DFT results

Formula  Space group  Functional  Zn 3d partial density of states at the Fermi level per eV per Zn atom
Zn3Mg7  C2/m, #12  r2SCAN meta-GGA  0.005